Computed values

Q: What does DFT (r2SCAN) give for ordered Ta0.5Nb1.5CAs in P3m1, #156?
A: The per-atom electron population of the occupied Ta(5d) states is 3.9, the per-atom electron population of the occupied Nb(4d) states is 4.1, the centre of gravity of the occupied Nb 4d states with respect to the Fermi energy is -3.80 eV, the per-atom electron population of the occupied C(2p) states is 3.2, the centre of gravity of the occupied C 2p states with respect to the Fermi energy is -4.88 eV and the per-atom electron population of the occupied As(4s) states is 1.5.

Q: What does r2SCAN shifted to the HSE06 gap give for BaCuP2O7 in P-1, #2?
A: The optical absorption edge at 1 μm⁻¹ (direct transitions only) is 4.36 eV, the calculated optical absorption onset relative to Eg is 0.04 eV, the optical absorption edge at 10 μm⁻¹ (direct transitions only) is 4.60 eV, the α at 589 nm (direct transitions only) is 0.00 per μm and the η_max of an ideal 0.5 μm thick solar cell (direct transitions only) is 0.0 %.

Q: What does DFT (r2SCAN) give for NaOsO3 in R3, #146?
A: The average Bader volume of Na is 8.8 Å^3, the average Bader volume of Os is 16.5 Å^3 and the average Bader volume of O is 18.9 Å^3.

Q: What does r2SCAN+U+rVV10 give for BiFe2Cl8 in C2/m, #12?
A: The cell volume per atom is 27 Å³ per atom.

Q: What does DFT (r2SCAN) give for Zr3Ni2RhZn3 in P-62m?
A: The cell volume per atom is 16 Å³ per atom.

Task: estimate the r2SCAN+rVV10 result for NH4(H2O2)F in Pnma, #62.
Answer: electron effective mass m* 1.90 m_0

Q: What does r2SCAN+rVV10 give for BaIn2ThTe4 in P2/m, #10?
A: The calculated bandgap is 0.3 eV.

Task: estimate the r2SCAN+U shifted to the HSE06 gap result for Ag2CoMnCl6 in R3, #146.
Answer: n⊥c (λ = 589 nm) 1.97 and refractive index for 589 nm light polarised parallel to the c-axis 1.93